First-principles data

Task: estimate the hybrid DFT (HSE06) result for amorphous Y2O3–SiO2–Al2O3 (33.8 mol% Y2O3, 49.6 mol% SiO2, 16.5 mol% Al2O3) (remark: a learned potential made the glass).
Answer: calculated gap with tail states 5.479 eV